Calculated properties

When the calcium zirconium lead oxide Ca₂ZrPbO₆ [P4/mmm, no. 123] is calculated with PBEsol (remark: doubtful: it includes the strain energy of another functional's geometry), the E_f is -2.4 eV per atom. When Ba2AlTaO6 [Fm-3m] is calculated with PBEsol, the E_f is -3.1 eV per atom. We ran LAK on a 2D sheet of ZnSnSSe (same cell size and shape as SnCdSSe) (remark: doubtful) and found that its conduction band minimum below the vacuum level is 3.9 eV. We ran GW (G0W0@LDA) on rhombohedral TiBaO₃ (uniaxially strained by +1.6% along [0001], zero transverse strain) and found that its theoretical E_gap is 4.2 eV. Experimentally, TiBaO3 (P4mm) has a band gap of 3.2 eV (undoped).